Simulation summary

* CF$_2$ adsorbate on the clean (100) surface of copper, adsorbed without dissociation, 0.99/nm²: r²SCAN+rVV10 shortest bond from adsorbate C to surface Cu 1.98 Å, largest change in C-F bond length on adsorption 0.040 Å